Computed values

We ran ωB97M-V//PBE0-D3(BJ) on the gas-phase reaction GaH2(tBu) → GaH2 + tBu (remark: not checked against measurements) and found that its enthalpy of bond dissociation at 298 K is 264.4 kJ/mol, its ΔrG (298 K, 1 bar) is 217 kJ/mol, its ΔrG (500 K, 1 bar) is 184 kJ/mol and its ΔrG (700 K, 1 bar) is 152 kJ/mol. When amorphous tin zinc oxide with Sn:Zn = 1:1 is calculated with DFT-HSE06 (remark: a learned potential made the glass; not checked against measurements; this method's gaps are too narrow, to judge by measurements on In-Ga-Zn oxides; larger cells give narrower gaps), the theoretical bandgap with tail states included is 2.31 eV. When diffusion of the Co vacancy along the coincidence interface of B20 CoSi(001) with two sheets of graphene (matched at 4:15 surface cells, rotated by 15°, graphene strained by 0.8% and -3%) is calculated with r2SCAN+rVV10 (remark: the same calculation in r2SCAN missed its lab check; an idealized interface; the host has moments that may be an artifact; not relaxed in its magnetic state; the saddle's electronic state is unsure; the interface was relaxed in a higher electronic state), the lowest-direction migration energy relative to bulk is -1.09 eV and the migration barrier in the easiest direction minus the bulk's, plus the segregation energy is -1.45 eV. When Ti-site-substituted SrTiO3 in the perovskite structure (2 Zr per 8 f.u.) (monoclinic Cc, single special quasirandom structure at zero stress, pseudocubic axes a ≤ b ≤ c) is calculated with DFT-PBEsol (remark: not checked against measurements; the cell is polar, so this may be a frozen ferroelectric's response; omits the quantum motion that keeps real SrTiO3 non-polar; includes local shifts around the defects), the P_ion (formal charges) is 17.3 μC/cm2. When a vacancy–C defect pair (Va_O–C_O) in monoclinic Ga2O3 (charge +1, spin 1/2, on the O site with 3 Ga at a mean 1.91 Å and the O site with 4 Ga at a mean 2.01 Å, about Cs symmetry, nucleus: Ga with 4 O at 1.84 to 1.88 Å, 3.17 Å from the atom with the most spin) is calculated with DFT-HSE06 (remark: this charge is never the stable one; the isotropic part lacks core polarization), the isotropic hf interaction constant a of ⁶⁹Ga is -12.2 MHz and the anisotropic part (A∥ − a_iso)/2 of the ⁶⁹Ga hyperfine interaction is 0.46 MHz. We ran r2SCAN-D4//ωB97X-D3(BJ) on the dissociation of gaseous CaF into Ca and F atoms (remark: not checked against measurements) and found that its BDE at 0 K is 5.90 eV. We ran RPBE on a vacant Pd site in trigonal Pd2Al3 [No. 164] (remark: the same calculation in r2SCAN missed its lab check on diffusion in compounds) and found that its Em in the basal plane is 1.79 eV and its sum of defect formation energy and basal-plane migration barrier, stoichiometric crystal at 300 °C is 2.70 eV. When P42/nmc-phase Hf0.5Zr0.5O2 whose cation sites are 6.25% Gd and whose anion sites are 3.12% F (fully relaxed, single Hf15Zr15Gd2O62F2 SQS) is calculated with r2SCAN+rVV10 (remark: not checked against measurements), the pseudocubic short-axis length is 5.091 Å, the length of the middle pseudocubic axis is 5.102 Å and the longest edge of the pseudocubic cell is 5.205 Å. When the reaction P (adatom) + Ge (top layer) → P (top layer) + Ge (adatom) (an adatom's exchange into the top layer) on clean Si(001)-(2×1) capped with a single atomic layer of Ge (2.36 nm² supercell) is calculated with transition-state theory on rev-vdW-DF2//r2SCAN+rVV10 (remark: not checked against measurements), the log10 of k in 1/s for the activated step at a temperature of 400 °C is 8.9, the log10 of k in 1/s for the activated step at a temperature of 600 °C is 9.8, the log10 of k in 1/s for the activated step at a temperature of 800 °C is 10.4 and the log10 of k in 1/s for the activated step at a temperature of 1000 °C is 10.8. When an O atom (bonded to 3 In; 3.13 Å from the defect) at an O vacancy holding two H (charge 0; as two H on metals; the missing O was bonded to 3 In and 1 Ga; nearest metals In at 2.2 Å, In at 2.2 Å, In at 2.2 Å, Ga at 2.3 Å and In at 3.1 Å) in amorphous In-Ga-Zn-O (In:Ga:Zn = 4:1:1) is calculated with DFT-r2SCAN (remark: such values missed their lab check; a learned potential made the glass), the ¹⁷O NMR quadrupolar coupling parameter C_Q is 5.56 MHz and the electric field gradient asymmetry parameter is 0.54. We ran r2SCAN+rVV10 on EtSH adsorbed on amorphous HfO2 with 6.7 OH per nm² (associative (non-dissociative) adsorption at 0.84 nm⁻²) (remark: one small patch, and a learned potential made the glass) and found that its substrate deformation energy E_def,sub is 0.13 eV, its molecular deformation energy on adsorption is 0.04 eV, its interaction energy of the deformed adsorbate and surface is -1.13 eV and its non-local dispersion part of the adsorption energy is -0.42 eV. We ran r2SCAN+rVV10 on polar orthorhombic (Pca2_1) HfO2, La on 6.25% of cation sites, Al on 6.25% of cation sites, compensating O vacancies on 3.12% of O sites (fully relaxed, single Hf28La2Al2O62 SQS) (remark: the polar phase is strongly distorted) and found that its ⟨ε^S⟩, static relative permittivity is 24.2, its ε11^S (static, a = long axis) is 19.2, its ε22^S (static) is 24.2 and its static k value along the polar c axis at fixed strain is 29.4. When N at the Σ5 (210)[001] symmetric tilt grain boundary in fcc Cu (most stable interstitial site, one solute atom per 0.86 nm²) is calculated with DFT-r2SCAN (remark: this method missed its lab check), the segregation energy relative to an interstitial site in bulk Cu (negative = favorable segregation) is -0.78 eV. We ran r2SCAN on r2SCAN+rVV10 geometries on a surface N atom (bonded to H and 3 Al; level with the adsorbate-free surface's top heavy atom) beside reacted iPrOH (split into C3H7O (on Al) and H (on N)) on bare AlN (10-10) substrate (adsorption density 1.08 nm⁻²) (remark: other products may be lower) and found that its ground-state Bader charge of N is -2.04 e and its net Bader charge of the core-ionized nitrogen atom, core-hole charge included is -1.60 e. When solid Al2(C6H12NO)2(Me)4 (C6H12NO has SMILES CC([O-])=NC(C)(C)C) (molecular crystal, space group C2) is calculated with rev-vdW-DF2 (remark: this method missed its lab check on differences between like compounds; melting and decomposition are ignored; this method overstates metal-organics' vapor pressures, on average over tenfold; this functional's sublimation energies depend on the pseudopotentials), the log10(p_vap/Pa) at 25 °C is -0.3, the log10(p_vap/Pa) at 75 °C is 2.1, the log10(p_vap/Pa) at 125 °C is 3.9 and the temperature for a sublimation pressure of 1 Torr is 349 K. We ran DFT-r2SCAN on Cl on O's site in amorphous In-Ga-Zn oxide (In:Ga:Zn = 3:1:1) (charge +1, as a chloride ion, with Cl bonded to Zn at 2.40 Å, In at 2.55 Å, Zn at 2.56 Å, In at 2.60 Å) (remark: a learned potential made the glass) and found that its largest harmonic vibrational wavenumber with only the defect atoms free to move is 298 cm^-1 and its Bader partial charge on that chlorine is -0.65 e.